{"formula": "CuGeP₂", "sg": "I-42d", "case": "+2% (001) biaxial strain", "xc": "PBEsol", "N(E) within ~0.2 eV of EF [states/eV per atom]": 0.491, "elastic strain energy [meV atom⁻¹]": 4.249, "avg. in-plane stress (+ = tension) [GPa]": 1.931}
{"formula": "CaPd3Au2", "sg": "P6/mmm", "xc": "WC", "N(E) within ~0.2 eV of EF [states/eV per atom]": 0.472}
{"formula": "CNTiV", "sg": "P4mm", "xc": "HSEsol+SOC", "N(E) within ~0.2 eV of EF [states/eV per atom]": 0.330}
{"formula": "BaGa₂In₂", "sg": "I4/mmm", "case": "under 2 GPa pressure", "xc": "r2SCAN+SOC", "N(E) within ~0.2 eV of EF [states/eV per atom]": 0.202}
{"formula": "SrInF6", "sg": "Fm-3m", "case": "on the lattice of CaInF6", "xc": "PBEsol", "N(E) within ~0.2 eV of EF [states/eV per atom]": 1.914}
{"formula": "AlPt₄Ti", "sg": "Cmmm", "case": "in the TiCu₄Al lattice", "xc": "r2SCAN+SOC", "N(E) within ~0.2 eV of EF [states/eV per atom]": 0.545}
{"formula": "NbW₃", "sg": "Immm", "case": "under 8 GPa pressure", "xc": "r2SCAN", "N(E) within ~0.2 eV of EF [states/eV per atom]": 0.365, "average band velocity magnitude at EF [10⁵ m/s]": 8.205}
{"formula": "AuSr₂", "sg": "Pnnm", "case": "+1.2% (010) biaxial strain", "xc": "PBEsol", "N(E) within ~0.2 eV of EF [states/eV per atom]": 0.584, "elastic strain energy [meV atom⁻¹]": 1.151, "avg. in-plane stress (+ = tension) [GPa]": 0.315}
{"formula": "Mg2SbN", "sg": "R-3m", "case": "on the lattice of Mg2BiN", "xc": "HSE12+SOC", "N(E) within ~0.2 eV of EF [states/eV per atom]": 0.093}
{"formula": "Al₄CaNi₂Sc", "sg": "Amm2", "case": "in the YScNi₂Al₄ lattice", "xc": "HSE06", "N(E) within ~0.2 eV of EF [states/eV per atom]": 0.403}
{"formula": "CoMg", "sg": "P4/mmm", "xc": "PBEsol", "N(E) within ~0.2 eV of EF [states/eV per atom]": 1.595, "average band velocity magnitude at EF [10⁵ m/s]": 2.190, "spin polarisation in the vicinity of the Fermi level [%]": -80.72, "maximum site-projected spin moment [μB]": 1.072}
{"formula": "Ge₂V", "sg": "I4/mmm", "xc": "HISS", "N(E) within ~0.2 eV of EF [states/eV per atom]": 0.301, "average band velocity magnitude at EF [10⁵ m/s]": 6.970}